First-principles data

With r²SCAN+rVV10, we obtain for a surface Ta atom (bonded to H and 5 N; 0.6 Å below the adsorbate-free surface's top heavy atom; one of 2 alike) beside intact adsorbed SiH4 on structurally distorted (100)-oriented cubic TaN with a bare surface (surface coverage 0.65 nm⁻²) (remark: the thin slab distorts; the surface is metastable, as it has a lower form; at best metastable, as a reacted form is lower) a bond length Ta-H of 1.99 Å, a shortest bond length Ta-N of 2.15 Å and a longest bond length Ta-N of 2.37 Å.
Calculations on a surface Ta atom (bonded to H and 10 Ta, and to Cl of the adsorbate; 0.1 Å above the adsorbate-free surface's top heavy atom) beside reacted HCl (split into Cl (on Ta) and H (on Ta)) on clean Ta(110) (surface coverage 0.81 nm⁻²) with r²SCAN+rVV10 (remark: other products may be lower) yield a bond length Ta-H of 2.03 Å, a shortest bond length Ta-Ta of 2.81 Å, a longest bond length Ta-Ta of 3.30 Å and a bond length Ta-Cl (to the adsorbate) of 2.70 Å.